1. CoCl2(10-14), reaction Co* + 2 Cl* + 2 N2H4(g) → Co vacancy + CoCl2(N2H4)2(g) at a top Co atom (originally bonded to 5 Cl), 1.49 nm² cell: ωB97M-V//r2SCAN+rVV10 (remark: not checked against measurements; another spin state is close in energy) overall reaction energy per atom removed 0.61 eV
2. HfF4(100) with a single HfF4 unit added, reaction Hf* + 4 F* + 4 Zn(C2H5)2(g) → Hf(C2H5)4(g) + 4 ZnF(C2H5)(g) at the added Hf atom (originally bonded to 6 F), 1.52 nm² cell: HSE06-D3(BJ)//r2SCAN+rVV10 (remark: r2SCAN+rVV10 missed its lab check on which materials etch) overall reaction energy per atom removed 6.50 eV
3. ZnF2(110) with a single ZnF2 unit added, reaction Zn* + 2 F* + 2 HCOOH(g) → Zn(HCOO)2(g) + 2 HF(g) at the added Zn atom (originally bonded to 5 F), 1.65 nm² cell: RPBE//r2SCAN+rVV10 (remark: r2SCAN+rVV10 missed its lab check on which materials etch) overall reaction energy per atom removed 0.55 eV
4. 6-coordinate surface site on α-AlF3(01-12), reaction Al* + 3 F* + 2 Ga(NMe2)3(g) → Al vacancy + AlF(NMe2)2(g) + 2 GaF(NMe2)2(g) at a top Al atom (originally bonded to 6 F), 1.92 nm² cell: rev-vdW-DF2//r2SCAN+rVV10 (remark: r2SCAN+rVV10 missed its lab check on which materials etch) overall reaction energy per atom removed 5.34 eV
5. bulk Fe2O3 in R-3c, etch reaction 1/2 Fe2O3(s) + 3 CH3OH(g) → Fe(OCH3)3(g) + 1.5 H2O(g): rev-vdW-DF2//r2SCAN+rVV10 (remark: only r2SCAN+rVV10 has a lab check's verdict) overall reaction energy per atom removed 1.75 eV
6. (001) surface of SnF4, reaction Sn* + 4 F* + 3 H2(g) → Sn vacancy + SnH3F(g) + 3 HF(g) at a top Sn atom (originally bonded to 6 F), 1.65 nm² cell: RPBE//r2SCAN+rVV10 (remark: r2SCAN+rVV10 missed its lab check on which materials etch) overall reaction energy per atom removed 2.28 eV
7. fluorine-terminated m-HfO2(-111) with a F surface density of 18.3 nm⁻², reaction Hf* + 4 F* + 4 SiBr4(g) → Hf vacancy + HfBr4(g) + 4 SiFBr3(g) at a top Hf atom (originally bonded to 6 F; already out on the surface, 6.3 Å from its lattice site), in a rebuilt form of the surface, 1.31 nm² cell: RPBE//r2SCAN+rVV10 (remark: r2SCAN+rVV10 missed its lab check on which materials etch; the surface has many rebuilt forms, and lower ones may exist; the surface is metastable, as it has a lower form) overall reaction energy per atom removed 0.01 eV
8. fluorinated bixbyite Y2O3(111), F areal density 3.1 × 10¹⁴ cm⁻², reaction Y* + 3 F* + 3 Ga(NMe2)3(g) → Y vacancy + Y(NMe2)3(g) + 3 GaF(NMe2)2(g) at a top Y atom (originally bonded to 3 O and 3 F), 1.94 nm² cell: r2SCAN+rVV10 (remark: this method missed its lab check on which materials etch) overall reaction energy per atom removed 10.90 eV